Computed values

DFT-HSE06 predicts that oxygen-vacancy–nitrogen complex near the interface of an amorphous HfO2 film on amorphous InGaZn4O7 (2.7 Å into the amorphous InGaZn4O7 from interface 1) (remark: one site in one model; includes a wider rearrangement of the stack; a lower structure may be missing; not checked against measurements) has a reaction energy for defect passivation using N2 molecules as source or sink of atoms, Fermi level at the middle of the amorphous InGaZn4O7 band gap (exothermic negative) of 2.63 eV and an E_reaction (passivation by NH3, −3/2 H2) at EF = E_midgap of a-InGaZn4O7, negative for exothermic of 3.74 eV.

HISS gives oxygen-vacancy–nitrogen complex near the interface of an amorphous Al2O3 film on amorphous In3GaZn2O8 (6.7 Å into the amorphous In3GaZn2O8 from interface 2) (remark: one site in one model; the defect moves or rebonds away from this site; a lower structure may be missing; includes a wider rearrangement of the stack; an unsure charge correction; not checked against measurements) a reaction energy for defect passivation using N2 molecules as source or sink of atoms, Fermi level at the middle of the amorphous In3GaZn2O8 band gap (exothermic negative) of 2.69 eV and an E_reaction (passivation by NH3, −3/2 H2) at EF = E_midgap of a-In3GaZn2O8, negative for exothermic of 3.92 eV.

DFT-HSE06 predicts that oxygen-vacancy–nitrogen complex near the interface of an amorphous Al2O3 film on amorphous InGaZn4O7 (0.1 Å into the amorphous Al2O3 from interface 1) (remark: one site in one model; a nearby site is lower; a lower state of another sort isn't counted; a lower structure may be missing; includes a wider rearrangement of the stack; not checked against measurements) has a reaction energy for defect passivation using N2 molecules as source or sink of atoms, Fermi level at the middle of the amorphous InGaZn4O7 band gap (exothermic negative) of 2.19 eV and an E_reaction (passivation by NH3, −3/2 H2) at EF = E_midgap of a-InGaZn4O7, negative for exothermic of 3.30 eV.

DFT-HSE06 gives an O vacancy with added N near the interface of amorphous Al2O3 on amorphous InGaZnO4 (0.7 Å into the amorphous InGaZnO4 from interface 2) (remark: one site in one model; a lower structure may be missing; not checked against measurements) a reaction energy for defect passivation using N2 molecules as source or sink of atoms, Fermi level at the middle of the amorphous InGaZnO4 band gap (exothermic negative) of 2.62 eV and an E_reaction (passivation by NH3, −3/2 H2) at EF = E_midgap of a-InGaZnO4, negative for exothermic of 3.74 eV.

HISS gives the N-decorated O vacancy close to the interface of HfO2 on Si(001) (0.3 Å into the amorphous HfO2 from interface 1, the upper (001) face of Si against HfO2) (remark: one site in one model; the defect moves or rebonds away from this site; a nearby site is lower; includes a wider rearrangement of the stack; not checked against measurements) an energy of the passivation reaction with respect to free N2 molecules, for a Fermi level at the center of the Si bandgap (negative values exothermic) of -2.08 eV and a ΔE_pass (from NH3, 3/2 H2 released, EF at Si midgap, negative if exothermic) of -0.85 eV.

DFT-r2SCAN predicts that oxygen-vacancy–nitrogen complex near the interface of an amorphous HfO2 film on amorphous In3GaZn2O8 (6.4 Å into the amorphous In3GaZn2O8 from interface 1) (remark: one site in one model; a lower structure may be missing; includes a wider rearrangement of the stack; not checked against measurements) has a reaction energy for defect passivation using N2 molecules as source or sink of atoms, Fermi level at the middle of the amorphous In3GaZn2O8 band gap (exothermic negative) of 3.13 eV and an E_reaction (passivation by NH3, −3/2 H2) at EF = E_midgap of a-In3GaZn2O8, negative for exothermic of 4.12 eV.

DFT-r2SCAN predicts that an O vacancy with added N near the interface of amorphous HfO2 on amorphous InGa3Zn2O8 (2.0 Å into the amorphous HfO2 from interface 1) (remark: one site in one model; includes a wider rearrangement of the stack; a lower structure may be missing; not checked against measurements) has a reaction energy for defect passivation using N2 molecules as source or sink of atoms, Fermi level at the middle of the amorphous InGa3Zn2O8 band gap (exothermic negative) of 0.65 eV and an E_reaction (passivation by NH3, −3/2 H2) at EF = E_midgap of a-InGa3Zn2O8, negative for exothermic of 1.64 eV.

r2SCAN+rVV10 predicts that a Se vacancy with added N near the interface of amorphous HfO2 on monolayer WSe2 (1.6 Å into the monolayer WSe2 from interface 1) (remark: one site in one model; not checked against measurements) has a passivation reaction energy (negative if exothermic) exchanging atoms with N2 molecules (Fermi level at mid-gap of monolayer WSe2) of -2.33 eV and a passivation reaction energy (negative if exothermic) from NH3, releasing 3/2 H2 (Fermi level at mid-gap of monolayer WSe2) of -1.33 eV.